First-principles data

Compound	System	Method	Remark	Mean nearest-neighbor distance of La [Å]	Shortest nearest-neighbor distance of La [Å]	Longest nearest-neighbor distance of La [Å]	Displacement of La from the lattice site [Å]	Mean nearest-neighbor distance of the replaced atom in the undoped host [Å]
ZnO (space group P63mc) doped with 1.2×10²¹ cm⁻³ La (2.78% of the Zn sublattice)	neutral dopants in a periodic supercell, lattice constants fixed at the undoped r2SCAN values, 3m site symmetry	r2SCAN	not checked against measurements	2.253	2.241	2.290	0.03	1.973